Simulation summary

We ran RPBE on Si lattice diffusion in face-centred cubic Cu (remark: the same calculation in r2SCAN missed its lab check) and found that its migration energy of the Si–vacancy pair on Cu sites is 0.65 eV.
When coherently strained Al on Au(100) (2 monolayers) is calculated with r2SCAN+rVV10, the WF is 4.59 eV, the nearest-neighbor distance from the first layer to substrate Au is 2.70 Å, the average Bader charge of the first-layer atoms is 0.98 e and the unsigned Hirshfeld spin moment per atom in the outermost layer is 0.00 μB.
We ran RPBE//rev-vdW-DF2 on the decomposition of adsorbed C5H5 to adsorbed cyclo[CCHCHCHCH] and adsorbed H over N/Ti-terminated TiN(100) and found that its energy barrier for the surface reaction from the adsorbed initial state is 2.21 eV.
We ran a collision-limit estimate on r2SCAN-D4//PBE0-D3(BJ) on the gas-phase reaction GaH2(OiPr) → GaH2 + OiPr (remark: not checked against measurements) and found that its upper limit of log10 k∞ (k∞ in s⁻¹) at 200 °C is -23.3, its upper limit of log10 k∞ (k∞ in s⁻¹) at 300 °C is -16.0 and its upper limit of log10 k∞ (k∞ in s⁻¹) at 400 °C is -10.9.
We ran r2SCAN+rVV10//rev-vdW-DF2 on Pd7P3 [R-3] (remark: not checked against measurements; counts from a falsely ferromagnetic state of an element) and found that its formation enthalpy at 298 K including harmonic vibrational contributions, with solid Pd and black phosphorus as reference states is -0.506 eV/atom.
When the point defect As_O in rutile TiO2 [#136] is calculated with r2SCAN with HSE06 band edges (remark: a charge may not be stable; this method missed its lab check on levels), the zero-phonon line for hole capture in charge state -1 is 2.47 eV, the reorganisation energy λ for hole capture by a centre of charge -1 is 0.89 eV, the mean phonon energy ħω for hole capture at q = -1 is 42 meV, the Huang–Rhys factor (lower bound) for hole capture in the -1 charge state is 21.4, the ΔE_b (classical, nonradiative hole capture, q = -1) is 0.70 eV and the emission FWHM at 300 K for hole capture in charge state -1 is 0.56 eV.
We ran LAK on r2SCAN geometries on an O atom (bonded to 2 In and 2 Ga at 1.83 to 2.62 Å) in amorphous indium-gallium oxide (2:1 In:Ga) (undefected host, quenched structure no. 1) (remark: such values missed their lab check; a learned potential made the glass) and found that its C_Q(¹⁷O) is 4.02 MHz.
We ran HSE06-D3(BJ)//r2SCAN+rVV10 on the reaction iPrOH → OiPr* + H* (by O-H scission, opening one of the surface's Si-N bonds; iPrOH = isopropanol) on a-Si3N4 with an areal density of 4.3 per nm² for NH2 and 4.3 per nm² for NH (A = 1.16 nm² per cell) (remark: not checked against measurements; its edge-sharing tetrahedra may be unusually reactive; one patch of a glass that a learned potential made; the slab has a lower form) and found that its energy change of reaction from isolated reactants to adsorbed products is -1.03 eV.
We ran r2SCAN + Kubo-Greenwood on PBEsol geometries on randomly placed Ta vacancies in TaSi2 [P6222] (12.2 per 100 lattice sites, or 37% of the Ta sites, atoms at rest, averaged over directions) (remark: not checked against measurements) and found that its residual resistivity ρ_0 is 187 uOhm cm and its ρ_res/c (c = defect concentration) is 15 μΩ cm per % of sites.
When gaseous GeF2(OH) (name: difluoro(hydroxo)germanium) is calculated with ωB97X-D3(BJ), the shortest Ge–F bond length (central atom to ligand) is 1.728 Å, the longest center-to-ligand Ge–F distance is 1.739 Å, the germanium–oxygen distance is 1.764 Å, the θ_F-Ge-F is 106 °, the smallest fluorine–germanium–oxygen angle is 105 ° and the largest F–Ge–O bond angle is 108 °.
We ran LAK on r2SCAN geometries on an O atom (bonded to 1 In and 3 Zn at 2.03 to 2.21 Å) in amorphous indium-zinc oxide (1:5 In:Zn) (undefected host, quenched structure no. 2) (remark: such values missed their lab check; a learned potential made the glass) and found that its C_Q(¹⁷O) is -2.01 MHz.
When W(NtBu)2(NMe2)2 adsorbed on Mo(110), with half a layer of O in threefold hollows (2×1) (associative (non-dissociative) adsorption at 0.55 nm⁻²) is calculated with vdW-DF2 (remark: not checked against measurements), the adsorption energy (negative if bound) is -1.31 eV.
When an extra Cd atom in organosilicate glass (SiCOH) with CH2 as a quarter of its bridges (charge +1, Fermi level at mid-gap, mean over cells' lowest sites) is calculated with PBEsol on r2SCAN geometries (remark: not checked against measurements; the glass is a bond-switching model), the solution energy relative to bulk Cd is 2.55 eV and the solution energy relative to a free cadmium atom is 1.35 eV.
When the reaction O-H* + RuO4 → O-RuO3(OH)* on Cu2O(100) with 5.6 bridging OH/nm² (model of native copper oxide) (A = 1.43 nm² per cell) is calculated with optB88-vdW//r2SCAN+rVV10 (remark: r2SCAN+rVV10 missed its lab check on barriers; a lower path may exist; a structure isn't fully relaxed; its electronic state is in doubt; the path was followed in a higher electronic state), the E_TS − E(separated reactants) is -0.75 eV.
When vacancy-compensated Sc-doped Pca2₁ Hf0.5Zr0.5O2, Sc on 6.25% of cation sites and vacancies on 1.56% of O sites ((111) thin film under 0% epitaxial strain, equal biaxial, one Hf15Zr15Sc2O63 SQS supercell, single-domain, Cartesian 1 along the longest lattice vector of the polar cell, 3 along +P with fluorite as the zero of polarization) is calculated with LDA (remark: not checked against measurements), the piezoelectric coefficient e33 is -1.35 C/m², the piezoelectric coefficient e31 is -0.93 C/m², the piezoelectric coefficient e32 is -1.39 C/m², the piezoelectric coefficient e15 is -0.12 C/m² and the piezoelectric coefficient e24 is 0.75 C/m².
When an isolated pair of neutral Cu and Br atoms (lowest electronic state found, head-on collision, by centre-of-mass energy) is calculated with scalar-relativistic PBE0 (remark: not checked against measurements), the closest-approach distance at 1000 eV is 0.581 Å and the closest-approach distance at 3000 eV is 0.4041 Å.
When the reaction RuO2(OH)(μ-O)* + H2 → RuHO(OH)2(μ-O)* on methylated amorphous SiO2 (a model of SiOCH), with 2.8 Si-CH3 and 1.4 OH per nm², carrying the product of C-H* + RuO4 → C-(RuO4·H)* (A = 1.45 nm² per cell) is calculated with r2SCAN+rVV10 (remark: one patch of a glass that a learned potential made; the slab may have a lower form), the H–O separation at the saddle point for the bond that forms is 1.37 Å, the Ru–H separation at the saddle point for the bond that forms is 1.81 Å, the transition-state distance of the cleaved H-H bond is 0.98 Å, the lower limit on the imaginary-mode wavenumber at the TS is 1619 1/cm and the ΔZPE‡ relative to the separated reactants is 0.11 eV.
When the gas-phase dissociative ionization e⁻ + Co(CO)2(NO)(NCMe) → Co(CO)2(NCMe) + NO⁺ + 2 e⁻ (NCMe: acetonitrile) is calculated with ωB97M-V//ωB97X-D3(BJ) (remark: not checked against measurements; spin-contaminated), the thermochemical threshold at 0 K is 11.03 eV.
We ran r²SCAN on Nb at the Σ7 (21-30)[0001] symmetric tilt grain boundary in hcp Ru (one solute atom per 0.61 nm²) (remark: only its sign was checked against measurements; the host has moments that may be an artifact) and found that its effect of solute on work of separation, per solute atom, Rice-Wang (positive = cohesion-enhancing, negative = embrittling), without solute rearrangement to other surface sites is 0.55 eV and its Δ(2γ_int), solute left at its as-cleaved site is 0.14 J/m².
When an O atom (neighbours Ga at 1.89 Å (which has 4 O), In at 2.03 Å (4 O), Zn at 2.09 Å (4 O); 2.01 Å from the defect) at an O vacancy (charge 0; the missing O was bonded to 1 In, 2 Ga and 1 Zn; nearest metals Zn at 1.7 Å, Ga at 1.8 Å, Ga at 1.9 Å, In at 2.5 Å and Zn at 3.7 Å) in low-density amorphous InGaZnO4 (5.24 g/cm³) is calculated with LAK ΔSCF on r2SCAN geometries (remark: not checked against measurements; a learned potential made the glass), the O 1s chemical shift in binding energy, referenced to the average of all O sites in the defect-free film is -0.32 eV.
When Mo migration by the vacancy mechanism in NiAl [Pm-3m] (on Ni's site, paired with a vacancy of Ni) is calculated with optB86b-vdW on r2SCAN geometries (remark: not checked against measurements; an upper bound; activation energies built on it missed their lab check), the E_m (3D) is 2.50 eV and the energy of the highest solute–vacancy exchange transition state above the lowest-energy solute–vacancy pair is 2.47 eV.
When an O atom (bonded to 1 In and 2 Ga at 1.85 to 2.12 Å) in amorphous multicomponent oxide with In, Ga and Zn cations in a mole ratio of 2:3:1 (undefected host, quenched structure no. 1) is calculated with r²SCAN (remark: such values missed their lab check; a learned potential made the glass), the C_Q(¹⁷O) is 4.63 MHz and the asymmetry parameter η of the electric field gradient tensor is 0.53.
When an O atom (bonded to 2 In and 1 Zn at 1.93 to 2.16 Å) in amorphous In-Ga-Zn oxide (In:Ga:Zn = 1:1:4) (defect-free, quenched sample 1) is calculated with LAK on r2SCAN geometries (remark: such values missed their lab check; a learned potential made the glass), the C_Q(¹⁷O) is 2.70 MHz.
When interstitial Ir in wurtzite GaN [P63mc] (net spin 0 μB at charge +3 and 1 μB at charge +2, in a metastable form at charge +2) is calculated with r²SCAN (remark: one charge is never the lowest (negative U); the carrier changes its orbital on the way; such barriers missed their lab check, and real ones can be far lower), the Marcus activation energy for electron capture by the defect in charge state +3 is 0.02 eV, the classical hole trapping barrier from configuration-coordinate potential energy curves, defect charge +2 before capture is 0.00 eV and the ΔE_b for h⁺ capture (Marcus), initial charge state +2 is 0.01 eV.